1. CsOsTeO6 (P-4m2): r²SCAN+rVV10 E_form -1.4 eV per atom